Relaxed structures from a DFT study of interstitial F at the perfect 60° dislocation in Si (Fd-3m)

They can include metastable forms and reference structures, such as a clean host or a free molecule. Learned potentials proposed many of the starting structures, and made any amorphous part.

The defect in the dipole's cell (FSi576, charge -1), relaxed in r2SCAN:
577
Lattice="18.2425 -18.9558 -1.0481 21.6862 18.9558 0.6063 0 0 15.3992" pbc="T T T"
Si 23.81 -0.396 -0.183
Si 25.948 0.455 -0.191
Si 17.612 -2.762 -0.063
Si 19.849 -16.197 0.008
Si 22.123 -15.393 0.021
Si 20.038 -6.721 0.049
Si 22.247 -5.925 0.046
Si 15.464 -3.599 0.006
Si 22.075 -3.561 -0.037
Si 24.276 -2.736 -0.021
Si 15.544 -15.416 0.065
Si 15.665 -13.071 0.134
Si 22.283 -13.03 0.07
Si 24.55 -12.271 0.11
Si 17.866 -12.243 0.087
Si 17.894 -9.887 0.105
Si 24.582 -9.882 0.107
Si 20.103 -9.082 0.08
Si 13.491 -6.837 0.144
Si 26.79 -6.679 0.117
Si 15.632 -5.952 0.085
Si 28.627 -3.464 0.11
Si 11.284 -3.18 0.142
Si 13.54 -9.156 0.174
Si 26.833 -9.096 0.165
Si 29.05 -5.833 0.179
F 30.232 -2.615 0.221
Si 11.34 -9.886 0.341
Si 10.88 -0.931 0.328
Si 32.082 -2.523 0.368
Si 9.117 -6.14 0.481
Si 38.82 -0.429 0.512
Si 32.388 -0.198 0.452
Si 34.64 0.456 0.515
Si 6.9 -6.779 0.603
Si 9.128 -3.853 0.588
Si 35.017 2.776 0.73
Si 4.97 -2.736 0.755
Si 30.807 3.837 0.896
Si 33.034 6.762 0.879
Si 5.423 -0.401 0.967
Si 7.697 0.318 1.034
Si 1.154 0.423 0.972
Si 30.816 6.124 1.001
Si 8.4 2.624 1.132
Si 28.593 9.869 1.14
Si 29.071 0.895 1.152
Si 28.653 3.146 1.34
Si 10.837 3.291 1.341
Si 10.84 5.744 1.295
Si 26.441 6.816 1.336
Si 13.084 9.057 1.313
Si 26.393 9.137 1.307
Si 24.286 13.075 1.348
Si 17.674 5.908 1.433
Si 24.296 5.939 1.397
Si 13.089 6.632 1.359
Si 19.885 6.706 1.432
Si 19.831 9.068 1.401
Si 15.339 9.849 1.374
Si 22.04 9.878 1.377
Si 15.396 12.239 1.373
Si 22.082 12.237 1.395
Si 17.663 13.009 1.413
Si 24.438 15.427 1.417
Si 15.617 2.723 1.495
Si 22.309 2.75 1.543
Si 17.826 3.543 1.515
Si 24.459 3.587 1.478
Si 17.858 15.371 1.465
Si 20.125 16.19 1.476
Si 13.966 -0.459 1.673
Si 20.529 -0.411 1.727
Si 16.105 0.386 1.662
Si 22.706 0.408 1.736
Si 27.177 -0.277 1.751
Si 18.791 -15.392 1.948
Si 18.738 -3.569 1.88
Si 14.363 -2.81 1.925
Si 20.92 -2.759 1.87
Si 16.564 -16.237 1.974
Si 18.949 -13.035 2.003
Si 21.181 -12.232 1.997
Si 21.219 -9.868 2.006
Si 16.797 -9.099 2.036
Si 23.453 -9.082 2.023
Si 16.729 -6.746 2.011
Si 23.399 -6.706 1.986
Si 18.912 -5.928 1.967
Si 25.63 -5.894 2.029
Si 12.351 -3.909 2.046
Si 25.452 -3.514 1.96
Si 14.593 -12.266 2.068
Si 14.613 -9.929 2.096
Si 27.97 -9.923 2.111
Si 30.221 -6.623 2.145
Si 12.427 -6.191 2.122
Si 27.661 -2.61 2.06
Si 32.52 -5.901 2.241
Si 10.235 -9.165 2.305
Si 31.206 0.707 2.274
Si 10.22 -6.864 2.366
Si 32.744 -3.526 2.364
Si 35.062 -2.759 2.367
Si 8.108 -2.946 2.548
Si 35.558 -0.427 2.45
Si 37.813 0.385 2.463
Si 5.851 -5.955 2.552
Si 5.918 -3.626 2.648
Si 33.987 3.61 2.675
Si 10.833 -0.899 2.774
Si 31.776 2.939 2.761
Si 34.07 5.942 2.776
Si 2.192 -0.392 2.899
Si 4.471 0.419 2.937
Si 8.555 -0.663 2.955
Si 4.965 2.75 2.994
Si 29.721 6.826 2.977
Si 29.695 9.131 3.036
Si 7.303 3.472 3.059
Si 7.424 5.861 3.093
Si 27.555 6.045 3.242
Si 9.708 6.6 3.197
Si 11.957 9.897 3.219
Si 25.303 9.939 3.226
Si 12.143 2.624 3.321
Si 14.281 5.873 3.305
Si 16.516 6.684 3.345
Si 23.189 6.73 3.321
Si 16.477 9.062 3.31
Si 23.131 9.084 3.295
Si 18.714 9.852 3.326
Si 18.766 12.218 3.338
Si 25.33 12.267 3.259
Si 21.001 13.028 3.332
Si 25.562 2.801 3.42
Si 14.39 3.491 3.384
Si 21.173 3.558 3.449
Si 27.656 3.718 3.371
Si 21.006 5.916 3.364
Si 21.184 15.386 3.394
Si 23.418 16.23 3.372
Si 12.678 0.304 3.5
Si 18.99 2.748 3.462
Si 17.213 -0.424 3.63
Si 19.376 0.401 3.624
Si 23.919 -0.385 3.684
Si 26.09 0.492 3.689
Si 22.075 -3.556 3.823
Si 17.62 -2.767 3.796
Si 19.853 -16.192 3.862
Si 15.503 -15.434 3.904
Si 22.122 -15.382 3.872
Si 22.286 -13.021 3.92
Si 17.857 -12.25 3.936
Si 20.101 -9.083 3.93
Si 20.039 -6.72 3.897
Si 15.632 -5.958 3.941
Si 22.25 -5.921 3.899
Si 15.474 -3.603 3.851
Si 11.207 -3 3.855
Si 24.278 -2.736 3.859
Si 15.65 -13.08 3.973
Si 24.553 -12.259 3.959
Si 17.891 -9.891 3.955
Si 24.593 -9.87 3.956
Si 26.845 -9.076 4.016
Si 13.504 -6.875 4.049
Si 26.829 -6.654 3.972
Si 29.077 -5.77 4.036
Si 29.078 -3.326 3.977
Si 13.544 -9.186 4.054
Si 11.337 -9.907 4.198
Si 31.513 -2.627 4.193
Si 32.101 -0.301 4.213
Si 9.126 -6.095 4.318
Si 34.444 0.409 4.33
Si 6.91 -6.752 4.445
Si 9.12 -3.795 4.411
Si 38.836 -0.437 4.375
Si 4.995 -2.737 4.622
Si 34.961 2.732 4.565
Si 33.026 6.739 4.738
Si 1.145 0.431 4.82
Si 30.819 3.781 4.772
Si 5.525 -0.414 4.859
Si 30.81 6.081 4.863
Si 7.868 0.296 4.973
Si 8.433 2.63 4.993
Si 28.596 9.893 4.985
Si 26.428 6.857 5.132
Si 26.39 9.169 5.127
Si 10.851 3.298 5.199
Si 10.846 5.747 5.15
Si 24.298 5.945 5.241
Si 13.093 6.633 5.21
Si 13.083 9.056 5.166
Si 15.337 9.849 5.226
Si 22.041 9.878 5.228
Si 15.387 12.237 5.229
Si 22.084 12.238 5.249
Si 24.292 13.07 5.211
Si 15.606 2.724 5.342
Si 28.731 2.981 5.325
Si 24.45 3.59 5.332
Si 17.67 5.905 5.285
Si 19.883 6.704 5.285
Si 19.83 9.068 5.254
Si 17.656 13.006 5.264
Si 17.866 15.365 5.337
Si 24.454 15.425 5.283
Si 20.126 16.187 5.333
Si 22.302 2.756 5.387
Si 17.822 3.538 5.366
Si 13.832 -0.503 5.496
Si 15.999 0.376 5.497
Si 20.544 -0.412 5.558
Si 22.709 0.413 5.552
Si 18.741 -3.572 5.736
Si 20.921 -2.759 5.725
Si 27.255 -0.315 5.681
Si 16.542 -16.239 5.813
Si 18.777 -15.396 5.795
Si 21.178 -12.233 5.848
Si 23.41 -6.702 5.836
Si 18.919 -5.929 5.819
Si 12.277 -3.74 5.809
Si 25.533 -3.507 5.794
Si 14.363 -2.812 5.762
Si 18.944 -13.039 5.852
Si 14.608 -12.282 5.924
Si 21.22 -9.868 5.856
Si 16.801 -9.098 5.887
Si 23.456 -9.08 5.873
Si 16.737 -6.744 5.862
Si 12.378 -6.066 5.938
Si 25.643 -5.888 5.876
Si 27.785 -2.636 5.855
Si 14.63 -9.956 5.955
Si 27.973 -9.917 5.96
Si 30.225 -6.619 5.986
Si 10.238 -9.146 6.146
Si 32.508 -5.878 6.089
Si 32.642 -3.491 6.126
Si 10.211 -6.842 6.205
Si 34.985 -2.759 6.19
Si 35.494 -0.431 6.25
Si 31.39 0.648 6.228
Si 37.771 0.384 6.287
Si 5.869 -5.951 6.408
Si 8.171 -2.946 6.421
Si 29.109 0.879 6.405
Si 5.965 -3.619 6.512
Si 34.026 3.613 6.536
Si 31.835 2.932 6.634
Si 34.086 5.942 6.63
Si 2.174 -0.388 6.731
Si 4.432 0.432 6.747
Si 4.966 2.757 6.836
Si 29.713 6.847 6.816
Si 8.758 -0.721 6.913
Si 7.304 3.489 6.9
Si 7.425 5.873 6.938
Si 29.698 9.149 6.877
Si 9.709 6.608 7.045
Si 27.585 3.89 7.135
Si 27.507 6.173 7.059
Si 23.137 9.085 7.146
Si 11.957 9.904 7.07
Si 25.321 9.913 7.086
Si 25.349 12.252 7.115
Si 12.146 2.593 7.18
Si 14.386 3.481 7.237
Si 14.277 5.866 7.158
Si 21.014 5.915 7.214
Si 16.511 6.681 7.196
Si 23.198 6.732 7.17
Si 16.473 9.059 7.161
Si 18.709 9.85 7.177
Si 18.758 12.215 7.188
Si 20.993 13.025 7.182
Si 21.178 15.382 7.246
Si 23.404 16.234 7.217
Si 18.993 2.748 7.312
Si 25.568 2.797 7.256
Si 21.178 3.555 7.301
Si 17.21 -0.418 7.444
Si 12.742 0.277 7.425
Si 23.823 -0.398 7.517
Si 19.387 0.401 7.452
Si 25.964 0.446 7.508
Si 17.605 -2.761 7.637
Si 19.849 -16.196 7.708
Si 22.123 -15.389 7.72
Si 20.042 -6.721 7.749
Si 22.252 -5.922 7.747
Si 15.459 -3.599 7.705
Si 22.096 -3.558 7.664
Si 24.307 -2.736 7.682
Si 15.513 -15.438 7.765
Si 15.655 -13.087 7.834
Si 22.287 -13.025 7.77
Si 24.555 -12.262 7.81
Si 17.858 -12.25 7.787
Si 17.893 -9.892 7.805
Si 24.596 -9.871 7.807
Si 20.102 -9.083 7.78
Si 13.49 -6.837 7.844
Si 26.84 -6.648 7.819
Si 15.631 -5.952 7.785
Si 29.099 -3.307 7.838
Si 11.284 -3.18 7.842
Si 13.54 -9.155 7.873
Si 26.848 -9.072 7.865
Si 29.089 -5.759 7.884
Si 11.34 -9.885 8.041
Si 10.88 -0.931 8.028
Si 31.541 -2.635 8.052
Si 32.257 -0.332 8.146
Si 9.117 -6.14 8.181
Si 38.814 -0.432 8.21
Si 34.532 0.39 8.215
Si 6.901 -6.78 8.303
Si 9.128 -3.853 8.287
Si 34.981 2.724 8.428
Si 4.974 -2.736 8.454
Si 30.811 3.838 8.594
Si 33.035 6.764 8.578
Si 5.427 -0.402 8.666
Si 7.699 0.318 8.734
Si 1.149 0.424 8.671
Si 30.818 6.125 8.7
Si 8.402 2.624 8.831
Si 28.593 9.869 8.841
Si 29.061 0.911 8.852
Si 28.654 3.159 9.038
Si 10.837 3.291 9.04
Si 10.841 5.744 8.995
Si 26.441 6.817 9.038
Si 13.082 9.056 9.013
Si 26.394 9.136 9.008
Si 24.287 13.073 9.048
Si 17.673 5.908 9.132
Si 24.297 5.938 9.095
Si 13.089 6.632 9.059
Si 19.885 6.706 9.131
Si 19.83 9.068 9.101
Si 15.334 9.856 9.074
Si 22.04 9.877 9.076
Si 15.382 12.248 9.072
Si 22.082 12.235 9.094
Si 17.65 13.014 9.112
Si 24.444 15.425 9.116
Si 15.617 2.724 9.194
Si 22.31 2.75 9.241
Si 17.825 3.544 9.214
Si 24.461 3.585 9.174
Si 17.825 15.378 9.163
Si 20.103 16.19 9.175
Si 13.965 -0.459 9.373
Si 20.53 -0.411 9.424
Si 16.104 0.387 9.361
Si 22.708 0.408 9.43
Si 27.192 -0.288 9.455
Si 18.784 -15.393 9.643
Si 18.736 -3.569 9.574
Si 25.536 -3.497 9.638
Si 14.361 -2.81 9.625
Si 20.916 -2.76 9.557
Si 16.556 -16.244 9.667
Si 18.948 -13.036 9.7
Si 21.181 -12.23 9.695
Si 21.223 -9.865 9.704
Si 16.795 -9.1 9.735
Si 23.458 -9.075 9.72
Si 16.728 -6.747 9.71
Si 23.414 -6.698 9.682
Si 18.911 -5.928 9.664
Si 25.647 -5.881 9.717
Si 12.349 -3.909 9.746
Si 27.781 -2.605 9.696
Si 14.59 -12.269 9.766
Si 14.612 -9.931 9.794
Si 27.973 -9.923 9.808
Si 30.224 -6.627 9.831
Si 12.426 -6.191 9.822
Si 32.509 -5.888 9.945
Si 10.234 -9.165 10.004
Si 32.641 -3.505 9.986
Si 34.985 -2.765 10.048
Si 31.19 0.706 9.964
Si 10.219 -6.863 10.066
Si 35.533 -0.443 10.133
Si 8.11 -2.946 10.248
Si 37.791 0.38 10.152
Si 5.851 -5.956 10.252
Si 5.921 -3.627 10.348
Si 33.982 3.604 10.368
Si 10.834 -0.899 10.474
Si 31.774 2.931 10.459
Si 34.069 5.937 10.473
Si 2.196 -0.392 10.593
Si 4.473 0.42 10.634
Si 8.556 -0.663 10.655
Si 4.967 2.751 10.691
Si 29.721 6.825 10.676
Si 29.695 9.13 10.736
Si 7.304 3.473 10.758
Si 7.426 5.862 10.791
Si 27.556 6.044 10.944
Si 9.709 6.601 10.896
Si 11.956 9.899 10.918
Si 25.304 9.938 10.927
Si 12.144 2.624 11.021
Si 14.281 5.874 11.005
Si 16.515 6.685 11.044
Si 23.19 6.729 11.019
Si 16.475 9.063 11.006
Si 23.131 9.083 10.994
Si 18.712 9.853 11.024
Si 18.762 12.218 11.032
Si 25.331 12.266 10.959
Si 20.998 13.027 11.029
Si 25.562 2.801 11.118
Si 14.39 3.491 11.084
Si 21.173 3.558 11.146
Si 27.657 3.716 11.072
Si 21.006 5.916 11.063
Si 21.186 15.385 11.08
Si 23.419 16.23 11.066
Si 12.679 0.304 11.2
Si 18.99 2.748 11.161
Si 17.212 -0.424 11.328
Si 19.376 0.401 11.32
Si 23.916 -0.385 11.378
Si 26.087 0.491 11.379
Si 15.474 -3.604 11.55
Si 22.072 -3.558 11.5
Si 17.62 -2.767 11.492
Si 24.275 -2.739 11.507
Si 19.853 -16.192 11.555
Si 15.501 -15.435 11.598
Si 22.123 -15.382 11.568
Si 22.286 -13.021 11.617
Si 17.856 -12.251 11.633
Si 20.1 -9.084 11.626
Si 20.038 -6.721 11.593
Si 15.631 -5.959 11.64
Si 22.248 -5.923 11.589
Si 11.207 -2.999 11.556
Si 15.649 -13.081 11.67
Si 24.553 -12.26 11.656
Si 17.89 -9.892 11.652
Si 24.593 -9.871 11.653
Si 26.845 -9.076 11.712
Si 13.504 -6.877 11.748
Si 26.83 -6.655 11.664
Si 29.078 -5.769 11.723
Si 29.076 -3.324 11.681
Si 13.543 -9.188 11.752
Si 11.336 -9.909 11.896
Si 31.512 -2.627 11.894
Si 32.098 -0.301 11.903
Si 9.126 -6.095 12.019
Si 34.443 0.407 12.019
Si 6.91 -6.752 12.145
Si 9.12 -3.795 12.113
Si 38.838 -0.437 12.055
Si 4.995 -2.737 12.32
Si 34.958 2.731 12.259
Si 33.024 6.736 12.435
Si 1.145 0.43 12.511
Si 30.816 3.775 12.468
Si 5.525 -0.413 12.557
Si 30.808 6.077 12.563
Si 7.868 0.296 12.672
Si 8.433 2.63 12.692
Si 28.596 9.893 12.684
Si 10.846 5.747 12.848
Si 26.429 6.855 12.833
Si 26.39 9.168 12.828
Si 10.851 3.297 12.899
Si 24.297 5.946 12.94
Si 13.093 6.633 12.91
Si 13.084 9.056 12.862
Si 15.337 9.849 12.924
Si 22.041 9.878 12.927
Si 15.388 12.237 12.919
Si 22.084 12.238 12.945
Si 24.292 13.07 12.909
Si 15.607 2.724 13.042
Si 28.732 2.967 13.027
Si 24.448 3.591 13.028
Si 17.67 5.905 12.983
Si 19.883 6.704 12.984
Si 19.83 9.068 12.951
Si 17.657 13.006 12.962
Si 17.866 15.366 12.989
Si 24.454 15.426 12.978
Si 20.127 16.186 13.013
Si 22.3 2.756 13.085
Si 17.822 3.538 13.065
Si 13.833 -0.504 13.196
Si 16 0.375 13.196
Si 22.705 0.413 13.247
Si 20.541 -0.412 13.255
Si 18.743 -3.572 13.43
Si 20.922 -2.76 13.412
Si 27.232 -0.305 13.382
Si 16.55 -16.233 13.506
Si 18.783 -15.396 13.49
Si 18.944 -13.038 13.549
Si 21.178 -12.236 13.545
Si 23.393 -6.713 13.53
Si 18.92 -5.93 13.515
Si 12.279 -3.741 13.509
Si 25.443 -3.529 13.462
Si 14.365 -2.813 13.462
Si 27.655 -2.651 13.477
Si 14.608 -12.282 13.621
Si 21.215 -9.872 13.554
Si 16.801 -9.098 13.585
Si 23.449 -9.089 13.569
Si 16.737 -6.744 13.56
Si 12.378 -6.067 13.638
Si 25.622 -5.904 13.56
Si 14.63 -9.955 13.654
Si 27.972 -9.918 13.657
Si 30.225 -6.618 13.669
Si 10.238 -9.148 13.845
Si 32.523 -5.891 13.794
Si 32.743 -3.51 13.757
Si 10.211 -6.843 13.905
Si 35.064 -2.753 13.874
Si 35.522 -0.415 13.933
Si 31.398 0.646 13.918
Si 37.796 0.388 13.976
Si 5.868 -5.951 14.107
Si 8.169 -2.946 14.122
Si 29.112 0.858 14.108
Si 5.963 -3.618 14.212
Si 34.026 3.615 14.232
Si 31.832 2.936 14.334
Si 34.085 5.944 14.328
Si 2.172 -0.388 14.425
Si 4.431 0.431 14.444
Si 4.965 2.756 14.534
Si 29.713 6.846 14.515
Si 8.757 -0.721 14.613
Si 7.303 3.488 14.598
Si 7.424 5.872 14.636
Si 29.698 9.148 14.576
Si 9.709 6.607 14.744
Si 27.587 3.881 14.836
Si 27.508 6.166 14.759
Si 23.136 9.086 14.845
Si 11.959 9.902 14.768
Si 25.32 9.915 14.786
Si 25.348 12.254 14.814
Si 12.146 2.592 14.879
Si 14.386 3.48 14.937
Si 14.278 5.865 14.857
Si 21.013 5.915 14.914
Si 16.512 6.68 14.895
Si 23.198 6.732 14.87
Si 16.475 9.058 14.857
Si 18.71 9.849 14.875
Si 18.763 12.215 14.883
Si 20.996 13.025 14.879
Si 21.176 15.383 14.934
Si 23.402 16.235 14.911
Si 18.993 2.747 15.011
Si 25.562 2.804 14.956
Si 21.178 3.555 15.001
Si 17.211 -0.419 15.144
Si 12.742 0.277 15.125
Si 19.388 0.4 15.152
